We ran PBE0-D3(BJ) on gaseous Al(CH3)ClF and found that its Al-C bond length (central atom to ligand) is 1.925 angstrom, its Al-Cl bond length (central atom to ligand) is 2.088 angstrom, its Al-F bond length (central atom to ligand) is 1.645 angstrom, its net atomic charge of the central Al (IAO analysis) is 1.34 e and its Bader partial charge on the central aluminum atom is 2.40 e.
We ran ωB97X-D3(BJ) on the precursor complex in the gas-phase ligand metathesis of Pt(CH₂CHCH₂)₂ with Al(CH₃)₃ giving Pt(CH₂CHCH₂)(CH₃) and Al(CH₂CHCH₂)(CH₃)₂ (spin singlet) and found that its Al–C distance (bond formed in the reaction) is 3.29 angstrom and its Mayer bond order for the aluminum–carbon bond established in the course of the reaction is 0.03.
When gaseous AlMeCl2 is calculated with PBE0-D3(BJ), the Al-C bond length (central atom to ligand) is 1.927 angstrom, the Al-Cl bond length (central atom to ligand) is 2.090 angstrom, the central Al atomic charge from intrinsic atomic orbitals is 1.09 e and the q(Al) of the central atom from Bader analysis is 2.35 e.
We ran ωB97X-D3(BJ) on gaseous AlMe(OtBu)⁻ (singlet, anion of: (tert-butoxo)(methyl)aluminium) and found that its center–ligand internuclear distance R(Al–C) is 2.036 angstrom, its d(Al–O) is 1.799 angstrom and its ∠C–Al–O is 96 degrees.
We ran ωB97X-D3(BJ) on the transition state of the gas-phase ligand exchange Ru(C2H5)Cp(CO)2 + AlH3 → RuHCp(CO)2 + AlH2(C2H5) (via the spin-singlet route) and found that its d(Al–C) of the forming bond is 2.09 angstrom and its BO_Mayer(Al–C) of the forming bond is 0.74.
We ran ωB97X-D3(BJ) on the entrance-channel complex of the gas-phase Al(CH₃)₃ + HOSiH₂OSiH₂OH → Al(OSiH₂OSiH₂OH)(CH₃)₂ + CH₄ reaction (singlet; second reactant: a molecular model of a pair of neighbouring silanols; surface modeled: silica) and found that its d(Al–C) for the bond broken by the reaction is 1.99 angstrom, its Mayer bond order of the Al–C bond broken in the reaction is 0.99, its d(H–O) for the bond broken by the reaction is 0.97 angstrom, its Mayer bond order of the H–O bond broken in the reaction is 0.89, its Al–O distance (bond formed in the reaction) is 2.02 angstrom and its Mayer bond order for the aluminum–oxygen bond established in the course of the reaction is 0.42.
We ran ωB97X-D3(BJ) on an intermediate of the gas-phase ligand exchange Ru(C2H5)Cp(CO)2 + AlH3 → RuH(C2H5)(CO)2 + AlH2Cp (S = 0, new bonds formed and old bonds not yet broken) and found that its Al–C distance (bond formed in the reaction) is 2.02 angstrom and its Mayer bond order for the aluminum–carbon bond established in the course of the reaction is 1.07.
We ran ωB97X-D3(BJ) on the precomplex for the vapor-phase conversion of Al(CH₃)₃ and Si(OOH)(OSiH₃)₃ into Al(OOSi(OSiH₃)₃)(CH₃)₂ and CH₄ (singlet; second reactant: a molecular model of a hydroperoxide; surface modeled: silica) and found that its d(Al–C) for the bond broken by the reaction is 1.99 angstrom, its Mayer bond order of the Al–C bond broken in the reaction is 0.97, its d(H–O) for the bond broken by the reaction is 0.98 angstrom, its Mayer bond order of the H–O bond broken in the reaction is 0.90, its Al–O distance (bond formed in the reaction) is 2.83 angstrom and its Mayer bond order for the aluminum–oxygen bond established in the course of the reaction is 0.04.